First-principles data

## TaBe12 (No. 139), r2SCAN-relaxed structure
r2SCAN+SOC + Boltzmann transport with a constant mean free path results
remark: the same calculation in r2SCAN missed its lab check
Hall carrier density at 295 K from the absolute value of the average Hall coefficient: 3.35 ×10²² cm⁻³
carrier Hall mobility normalised to a mean free path of 1 nm at 295 K: 1.15 cm2/V·s

## free-standing (001) slab of polar orthorhombic (Pca21) HfO2 with 6 cation layers, polarization along c, 1 OH⁻ adsorbed on the positive surface and 1 H⁺ on the negative surface per 26 Å² cell
HSE06 on r2SCAN+rVV10 geometries results
remark: not checked against measurements; sensitive to the arrangement of H; the k-mesh can miss a band edge
ionization potential E_vac − E_VBM at the positively polarized surface: 7.30 eV
ionization energy of the negative polar surface: 7.13 eV
electron affinity χ of the positively poled surface: 2.28 eV
EA (negative polar face): 2.11 eV
calculated electronic band gap (counting any surface states): 5.0 eV

## Os (P63/mmc), slip by 1/3[-12-10] on (10-11)
LDA on r2SCAN geometries results
remark: not checked against measurements
unstable stacking fault energy γ_usf with in-plane relaxation also allowed: 2047 mJ/m²

## interstitial H in amorphous In-Ga-Zn oxide (In:Ga:Zn = 1:1:2), 162-atom sample no. 6, Fermi level at the conduction band minimum, against ½H2
HSE06 results
remark: a learned potential made the glass; the activation energy is too high, to judge by measurements
ΔE_f(min) + ΔE_m(long-range) for charge state +1: 0.28 eV

## sapphire (alumina), W interstitial
HSE06 results
remark: a lower state may be missing; spin-orbit coupling matters here, and is left out; less sure for a partly filled d or f shell; an unsure finite-size correction; the host's gap may be too narrow; the guest may have taken a host atom's site; this method missed its lab check
(5+/6+) charge transition level above the VBM: 1.11 eV
(5+/6+) charge transition level below the CBM: 7.00 eV

## the gas-phase ion-pair formation e⁻ + Ni(OH)(Me-amd) → Ni(OH)⁺ + Me-amd⁻ + e⁻, Me-amd: N,N'-dimethylacetamidinato
r2SCAN-D4//ωB97X-D3(BJ) results
remark: not checked against measurements
minimum energy thermochemically required for the reaction at 0 K: 10.51 eV

## the gas-phase reaction CHCCHCCCHCHO → CHCCHCCCHCO + H
PBE0-D3(BJ) results
remark: not checked against measurements
ΔH_r(T = 298 K): 292.2 kJ/mol
ΔS_reaction (T = 298 K, P = 1 bar): 122 J/(mol K)

## gas-phase dissociative electron attachment e⁻ + GeCl2(SMe2) → GeCl(SMe2) + Cl⁻
ωB97M-V//ωB97X-D3(BJ) results
remark: not checked against measurements
minimum energy thermochemically required for the reaction at 0 K: 0.47 eV

## dinickel silicide (No. 62), H bound to the Ni vacancy, lowest-energy Ni site, H coordinated by 2 Ni and 1 Si
r²SCAN results
minimum H-Ni distance: 1.60 angstrom
minimum H-Si distance: 2.07 angstrom
distance from H to the nearest ideal Ni lattice site (vacant): 1.19 angstrom

## Cu(hfac)2 adsorbed on Al-terminated θ-CuAl2(001) precovered with 3.8 C2H5 per nm², 1.83 nm² cell, hfac: hexafluoroacetylacetonate
optB88-vdW//rev-vdW-DF2 results
remark: the same calculation in rev-vdW-DF2 missed its lab check on clean surfaces; the surface itself rearranges; it may split as it lands
adsorption energy difference from the bare surface (positive if weaker): 1.64 eV

## a-GaZnO (Ga:Zn = 1:1), O atom (neighbours Ga at 1.85 Å (which has 3 O), Zn at 1.88 Å (3 O), Zn at 1.92 Å (4 O); 3.3 Å from the defect) at an O vacancy (charge +1; the missing O was bonded to 3 Ga; nearest metals Ga at 1.9 Å, Ga at 2.3 Å, Zn at 2.8 Å, Ga at 3.0 Å and Zn at 3.4 Å)
r²SCAN results
remark: a learned potential made the glass; this form is never the stable one in HSE06
s-orbital spin population in the atom's PAW sphere: 0.007 electrons
p-orbital spin population in the atom's PAW sphere: 0.051 electrons

## reaction GeH3(NCO)(g) → GeH2(NCO)(g) + H(g)
ωB97M-V//ωB97X-D3(BJ) results
remark: not checked against measurements
bond dissociation energy at 0 K: 3.49 eV